{"formula": "Ag(111) without adsorbates", "case": "recoil ejection of Ag from the surface, single trajectory, 3.86 eV recoil of the topmost Ag atom along the outward surface normal, 9 Ag–Ag bonds to the substrate, cell area 0.86 nm², T = 0 K", "xc": "r²SCAN molecular dynamics", "force pulling the Ag atom back toward the surface at 190.77 fs [eV/Å]": 0.70, "force pulling the Ag atom back toward the surface at 244.77 fs [eV/Å]": 0.30}